{"compound": "LuMg₃ (111)", "space_group": "Pm3̄m, no. 221", "system": "d_slab = 7.8 Å", "method": "PET-OMat-S (machine-learned potential)", "surface energy [J m⁻²]": 0.78}
{"compound": "AgPb", "space_group": "Pm-3m", "system": "(110) surface, 10.4 Å film", "method": "EAM (force field)", "surface energy [J m⁻²]": 0.52}
{"compound": "carobbiite (KF)", "system": "(001) surface plane, d_slab = 13.6 Å", "method": "SevenNet-l3i5+D3(BJ) (machine-learned potential)", "surface energy [J m⁻²]": 0.34}
{"compound": "SnGe4Te5", "space_group": "Cm", "system": "(010) surface, 4.2 Å film", "method": "PBEsol", "surface energy [J m⁻²]": 0.29}
{"compound": "FeLaSi (100)", "space_group": "P4/nmm, no. 129", "system": "d_slab = 12.1 Å", "method": "PBE", "remark": "doubtful: it includes the strain energy of another functional's geometry", "surface energy [J m⁻²]": 1.47}
{"compound": "fcc Ru (111)", "system": "d_slab = 19.8 Å", "method": "WC", "remark": "doubtful: it includes the strain energy of another functional's geometry", "surface energy [J m⁻²]": 2.65}
{"compound": "IrAl3", "space_group": "R-3m", "system": "(11-20) surface, 7.2 Å film", "method": "SevenNet-l3i5 (machine-learned potential)", "surface energy [J m⁻²]": 1.20}
{"compound": "CoNiAl2", "space_group": "P4/mmm", "system": "(110) surface, 8.2 Å film", "method": "PBE", "surface energy [J m⁻²]": 1.76}
{"compound": "trigonal Te", "space_group": "P3221", "system": "(0001) surface, 15.9 Å film", "method": "PET-MAD-S 1.6 (machine-learned potential)", "surface energy [J m⁻²]": 0.50}
{"compound": "MgCsCl₃ (101̄0)", "space_group": "P6₃/mmc, no. 194", "system": "d_slab = 12.5 Å", "method": "LDA", "surface energy [J m⁻²]": 0.20}
{"compound": "ZnO (110)", "space_group": "F4̄3m, no. 216", "system": "d_slab = 8.2 Å", "method": "PBE", "surface energy [J m⁻²]": 0.88}
{"compound": "SiGeN₂O (100)", "space_group": "P2₁, no. 4", "system": "d_slab = 9.5 Å", "method": "SevenNet-l3i5 (machine-learned potential)", "surface energy [J m⁻²]": 1.67}
{"compound": "L12 ZrIr3", "space_group": "Pm-3m", "system": "(111) surface, 4.6 Å film", "method": "PET-OMat-S (machine-learned potential)", "surface energy [J m⁻²]": 2.15}
{"compound": "ZnCd2Se2Te", "space_group": "P3m1", "system": "(11-20) surface, 4.4 Å film", "method": "MACE-MPA-0 (machine-learned potential)", "surface energy [J m⁻²]": 0.20}
{"compound": "BiRb₃ (0001)", "space_group": "P6₃/mmc, no. 194", "system": "d_slab = 17.4 Å", "method": "PET-OMat-S (machine-learned potential)", "surface energy [J m⁻²]": 0.13}
{"compound": "perovskite MnCaO₃ (100)", "space_group": "Pnma, no. 62", "system": "d_slab = 10.7 Å", "method": "MACE-MPA-0 (machine-learned potential)", "remark": "not the ground state", "surface energy [J m⁻²]": 0.93}
{"compound": "CuPt-ordered Ga2PAs", "space_group": "R3m", "system": "(11-20) surface, 7.8 Å film", "method": "PBEsol+D3", "surface energy [J m⁻²]": 0.92}
{"compound": "Ti₂CN (101̄0)", "space_group": "P3̄m1, no. 164", "system": "d_slab = 5.2 Å", "method": "PBE", "surface energy [J m⁻²]": 2.30}
{"compound": "Al₃P₂As (112̄0)", "space_group": "P3m1, no. 156", "system": "d_slab = 5.9 Å", "method": "PBEsol", "surface energy [J m⁻²]": 0.97}
{"compound": "VSe (101̄0)", "space_group": "P6₃/mmc, no. 194", "system": "d_slab = 15.8 Å", "method": "PBEsol", "surface energy [J m⁻²]": 0.81}
{"compound": "Mo₃RbTe₃ (0001)", "space_group": "P6₃/m, no. 176", "system": "d_slab = 9.1 Å", "method": "PBE", "remark": "doubtful: it includes the strain energy of another functional's geometry", "surface energy [J m⁻²]": 0.68}
{"compound": "NbW2", "space_group": "Fmmm", "system": "(100) surface, 4.8 Å film", "method": "PBEsol", "remark": "doubtful: it includes the strain energy of another functional's geometry", "surface energy [J m⁻²]": 3.87}
{"compound": "CaF2-type NiSi₂ (111)", "system": "d_slab = 15.7 Å", "method": "AM05", "remark": "doubtful: it includes the strain energy of another functional's geometry", "surface energy [J m⁻²]": 1.20}
{"compound": "TaTiSi₄ (110)", "space_group": "F222, no. 22", "system": "d_slab = 6.2 Å", "method": "AM05", "remark": "doubtful: it includes the strain energy of another functional's geometry", "surface energy [J m⁻²]": 2.87}